Computed values

DFT-r2SCAN gives Co3Si in Fm-3m, no. 225 a density of states within about 0.2 eV of the Fermi energy of 0.691 states/eV per atom, an average electron speed at the Fermi level of 3.650 10⁵ m/s, a spin polarisation of the electronic states near the Fermi level of -52.29 % and a maximum atom-resolved spin moment of 1.777 Bohr magnetons.
PBE0 gives MgCd2Hg2Te5 in Cm a calculated minimum direct energy gap of 1.618 eV.
SevenNet-l3i5 (machine-learned potential) predicts that Hg5Se3Te2 in Imm2, no. 44 (1 GPa) has a cell volume per atom of 32.4 A^3/atom.
DFT-HSE06 gives B20 ruthenium monosilicide ((111) plane strained biaxially by +1.5%, remaining dimensions unchanged) an average distance from each atom to its closest neighbor of 2.375 Å, a d_min(Si–first shell) of 2.359 Å and a longest Si bond length in the first coordination shell of 2.961 Å.